Simulation summary

When a crystalline WN gate on a-HfSiO4, with 4.5 interfacial O atoms per nm² is calculated with r²SCAN (remark: a learned potential made the glass), the work function of the separated electrode is 5.540 eV.